[DFT (r2SCAN)] low-density amorphous structure of InGaZnO4 at 5.53 grams per cubic centimetre, Zn atom (neighbours O at 1.86, 1.88 and 1.89 Å; nearest metal Ga at 2.94 Å; 3.48 Å from the defect) at interstitial H (charge +1; as a hydroxyl; nearest metals Ga at 2.4 Å, In at 2.7 Å, Ga at 2.8 Å, Zn at 2.9 Å and In at 3.5 Å) (remark: such values missed their lab check; a learned potential made the glass): quadrupole coupling C_Q of ⁶⁷Zn = 55.6 MHz, field-gradient asymmetry η = 0.19